Crystal, System, Theory, Remark, Quadrupole coupling C_Q of ¹⁷O [MHz], Field-gradient asymmetry η
amorphous InGaZnO4, "O atom (bonded to 2 In and 1 Ga at 1.86 to 2.19 Å), defect-free, quenched sample 7", r²SCAN, such values missed their lab check; a learned potential made the glass, 4.72, 0.25